1. decomposition of SiFI3* into SiFI2* and I* over the Mo/Si-terminated (110) facet of MoSi2 in its tetragonal phase: rev-vdW-DF2 (remark: it probably has a faster way to split) dTS(Si-I), breaking bond 3.63 Å, absolute value of the transition-state imaginary frequency, frozen slab 31 1/cm, net Bader charge of the adsorbate at the transition state -0.72 e, ZPE correction to the forward barrier -0.01 eV
2. dissociation of adsorbed SiFI2 into adsorbed SiFI and I on the Si/Ti-terminated Ti5Si3(0001) surface: rev-vdW-DF2 (remark: the program warned about an electronic state; the barrier may be far too high, as the path may not begin at the reactant's lowest pose) dTS(Si-I), breaking bond 3.05 Å, absolute value of the transition-state imaginary frequency, frozen slab 28 1/cm, net Bader charge of the adsorbate at the transition state -0.95 e, ZPE correction to the forward barrier -0.02 eV
3. the reaction SiClI2* → SiClI* + I* on Ni/Si-terminated NiSi(010) (axes b < a < c): rev-vdW-DF2 (remark: the barrier may be too low, as DFT didn't follow the whole path) dTS(Si-I), breaking bond 3.15 Å, absolute value of the transition-state imaginary frequency, frozen slab 13 1/cm, net Bader charge of the adsorbate at the transition state -0.55 e, ZPE correction to the forward barrier -0.03 eV
4. SiBrI3(ads) → SiBrI2(ads) + I(ads) on C54-TiSi2(131) (Si/Ti termination, a < b < c): rev-vdW-DF2 (remark: it probably has a faster way to split; an earlier saddle may be higher; a reactant or product has no intact minimum; further bonds break past the saddle) dTS(Si-I), breaking bond 3.27 Å, absolute value of the transition-state imaginary frequency, frozen slab 21 1/cm, net Bader charge of the adsorbate at the transition state -1.08 e
5. SiICH3(a) → SiCH3(a) + I(a) on the Si-terminated (110) face of Mo5Si3: rev-vdW-DF2 dTS(Si-I), breaking bond 2.81 Å, absolute value of the transition-state imaginary frequency, frozen slab 47 1/cm, net Bader charge of the adsorbate at the transition state -0.20 e, ZPE correction to the forward barrier -0.01 eV
6. I loss from SiH2I2* to give SiH2I* and I* on the Si-terminated (10-12) facet of NbSi2 already carrying 13.7 Si adatoms per nm², 1.53 nm² cell: rev-vdW-DF2 (remark: the layer has a lower arrangement that the search missed) dTS(Si-I), breaking bond 2.68 Å, absolute value of the transition-state imaginary frequency, frozen slab 67 1/cm, net Bader charge of the adsorbate at the transition state -0.19 e, ZPE correction to the forward barrier -0.03 eV